Computed values

Crystal & Space group & System & Method & Remark & Result \\
\hline
elemental silicon (Si) & Fd-3m & C dopant on the Si lattice site at the Shockley partial with 30° between its line and Burgers vector, Burgers vector 1/6⟨112⟩, line along ⟨110⟩, glide plane (111), core structure: glide set, with its core atoms paired along the line, one defect per 15.4 Å of line & HSE06 on r2SCAN geometries & not checked against measurements & most stable charge state (at the core, Fermi level at mid-gap) 0.00 e; most stable charge state (in the bulk, Fermi level at mid-gap) 0.00 e \\
SrTiO3 with the perovskite structure & - & Cc-phase film, (110) orientation, epitaxially clamped to SrNbO3 & DD-PBE0 on r2SCAN+rVV10 geometries & not checked against measurements & theoretical band gap 3.81 eV \\
bare Co(0001) & - & C atom (in C6H18N3Si; bonded to 3 H and N; one of 6 alike) of reacted SiH(NMe2)3 (split into C6H18N3Si (on Co) and H (on Co)), coverage 1.19 per nm² & r2SCAN ΔSCF on r2SCAN+rVV10 geometries & not checked against measurements; other products may be lower & initial-state part of the C 1s shift (relative to C bonded to 3 H and N in gaseous SiH(NMe2)3, after adding the adsorbate-free surface's work function) 1.70 eV \\
Nb2AlC MAX phase & P63/mmc & r2SCAN structure & PBEsol + Boltzmann transport with a constant relaxation time & the same calculation in r2SCAN missed its lab check on Hall coefficients for a constant mean free path; so anisotropic that a polycrystal's value can lie far from the mean & ordinary weak-field Hall coefficient at 295 K (negative if electron-like) (field along a) -3.91 ×10⁻¹⁰ m³/C; ordinary weak-field Hall coefficient at 295 K (negative if electron-like) (field along c) -0.219 ×10⁻¹⁰ m³/C; ordinary weak-field Hall coefficient at 295 K (negative if electron-like) (averaged over directions) -2.68 ×10⁻¹⁰ m³/C \\
pristine (100) surface of TiN & - & reaction Ru(dmbd)(CO)3 → Ru(dmbd)(CO)2* + CO* (Ru(dmbd)(CO)3 = tricarbonyl(2,3-dimethylbutadiene)ruthenium) at a full inhibitor layer of butanethiol (bound by BuSH → C4H9S* + ½ H2; 5.6 per nm²), less one molecule per cell,, A = 1.78 nm², P = 10 Pa & transition-state theory on optB88-vdW//r2SCAN+rVV10 & not checked against measurements; a spectator ligand has slipped on or left its metal; from a constrained structure, not a true saddle; its electronic state is in doubt; other bonds change too; the inhibitors move aside, over an unknown barrier; the reference layer relaxed to a lower form; with estimated vibrations & log10 of the rate constant of the reaction from the adsorbed state in s⁻¹ (250 °C) -13.9 \\
SiHI3(ads) on NiSi2(111) with Si termination & - & - & detailed balance with unit sticking on optB88-vdW//rev-vdW-DF2 & the same calculation in rev-vdW-DF2 missed its lab check on binding energies & log10 of the desorption rate constant in s⁻¹ (200 °C) 9.2; log10 of the desorption rate constant in s⁻¹ (300 °C) 10.5; log10 of the desorption rate constant in s⁻¹ (400 °C) 11.4 \\
alpha-PdCl2(110) & - & reaction Pd(CO)* + CO(g) → Pd(CO)2* at a top Pd atom (originally bonded to 4 Cl), simulation cell with a 1.55 nm² cross-section parallel to the surface & HSE06-D3(BJ)//r2SCAN+rVV10 & not checked against measurements; a state may be metastable & reaction energy of the ligand's uptake -0.44 eV \\
SrZrO3 with the perovskite structure & - & coherent (001) layer, biaxial misfit strain um = +1%, Pnma phase & r2SCAN+rVV10 & not checked against measurements & effective coordination number of Zr 6; largest displacement of Zr from its ideal site 0.00 Å; largest displacement of O from its ideal site 0.47 Å \\
amorphous SiO2 with 4.1 OH per nm² & - & etch step (*O)SiF3 + H2S(g) → *OH + SiF3(SH)(g) (H2S breaking the last Si-O back bond; once the site has reacted with 2 HF), at the Si that starts bonded to F at 1.56, F at 1.57, F at 1.57 and O at 1.60 Å, whose 1.60 Å bond breaks, 1.45 nm² cell & r2SCAN+rVV10 & one patch of a glass that a learned potential made; one site of one small amorphous model; the surface is metastable, as it has a lower form & change in the cell's outward dipole (after the step, with any gaseous product gone, from the surface before the step) -0.02 e Å \\
gaseous VBr3 & - & name: vanadium tribromide & CCSD(T)//ωB97X-D3(BJ) & not checked against measurements & vertical electron affinity 2.67 eV; adiabatic electron affinity 3.08 eV; anion vertical detachment energy 3.61 eV \\
clean (111) facet of Cu & - & reaction C5H7O2* + NH3 → Hacac + NH2* at a full inhibitor layer of acetylacetone (enol) (bound by Hacac → C5H7O2* + ½ H2; 2.7 per nm²), A = 1.48 nm², P = 10 Pa & transition-state theory on r2SCAN+rVV10 & this method missed its lab check on layers' densities and losses; other bonds change too & log10 of the reverse rate constant in s⁻¹ (250 °C) 12.0; Arrhenius activation energy of desorption of the gaseous product (250 °C) 0.53 eV; log10 of the prefactor of desorption of the gaseous product in s⁻¹ (250 °C) 17.1; log10 of the rate constant of desorption of the gaseous product in s⁻¹ (250 °C) 11.9; log10 of the reaction probability per collision (250 °C) -6.9 \\
SiO adsorbed on Al/Ni-terminated NiAl(110) & - & - & RPBE//rev-vdW-DF2 & the same calculation in rev-vdW-DF2 missed its lab check on binding energies & harmonic free energy of adsorption at 10 Pa (200 °C) -0.44 eV; harmonic free energy of adsorption at 10 Pa (300 °C) -0.20 eV; harmonic free energy of adsorption at 10 Pa (400 °C) 0.04 eV \\
[VO2(O2)(OH)]²⁻ dissolved in water & - & roughly trigonal bipyramidal, singlet, ligand bound by 2 O; ligand, in any protonation state: peroxide & B3LYP-D4/C-PCM with no outer waters & - & O-H bond length of the most positive H 0.968 Å; zero-point energy 62.5 kJ/mol; coordination number of V 5 \\
clean Mo(110) single-crystal surface & - & ordered monolayer of the thiol C11H22S (R-SH → RS* + ½ H2, R = undec-10-enyl), 4.09 molecules/nm², 2 per cell & optB88-vdW on rev-vdW-DF2 geometries & not checked against measurements & reaction energy per molecule (from the uncoated surface and the gas, negative if favourable) -3.59 eV \\
Si-doped tetragonal HfO2 (P42/nmc) with 6.25% of the cation sites substituted & - & lattice-matched to the polar phase's (111) plane under +2% biaxial strain, own minimum-energy orientation, cation disorder from a single Hf30Si2O64 SQS & LDA & the same calculation in r2SCAN+rVV10 missed its lab check; the tetragonal cell is distorted, and is tetragonal only on average & mean static permittivity (at fixed strain) 27.4; static permittivity normal to the film (at fixed strain, with its fourfold axis at about 55° to the film's normal) 25.6; lowest principal static permittivity (at fixed strain) 21.2; middle principal static permittivity (at fixed strain) 28.3; highest principal static permittivity (at fixed strain) 32.7 \\
surface dissociation step CH3N(CH)CH2CH2N(CH2)CH3* + * → CH3N(C)CH2CH2N(CH2)CH3* + H* on Al/Co-terminated CoAl(110) & - & - & rev-vdW-DF2 & - & C-H distance in the transition state (breaking bond) 1.43 Å; magnitude of the transition state's imaginary frequency (rigid slab) 489 cm-1; net Bader charge on the adsorbate in the transition state -0.85 e; zero-point correction to the forward barrier -0.08 eV \\